Simulation summary

compound, symmetry, method, result
LiCr(PO4)F, P-1, "r2SCAN+DMFT at 600 K with no U on the anions, paramagnetic, at long wavelengths", zero-frequency electronic refractive index n(0) within DMFT 1.74
Li7Mg2, P-31m, r2SCAN meta-GGA, "r2SCAN resistivity of a square wire of width 8 nm at 300 K, including any spin-orbit correction 25.1 micro-ohm cm; Drude momentum relaxation time of electrons at 300 K in r2SCAN, with any spin-orbit coupling correction included 12.5 fs; phonon contribution to the resistivity at 77 K from Ziman's formula with the r2SCAN functional and any spin-orbit coupling (SOC) correction 1.52 micro-ohm cm; Drude plasma energy at the r2SCAN level, with any correction for the spin-orbit interaction 5.77 eV; phonon-limited TCR at 300 K (r2SCAN, including any SOC correction) 0.379 % per K; ratio of worst-direction to best-direction resistivity in r2SCAN, after any SOC correction 1.04"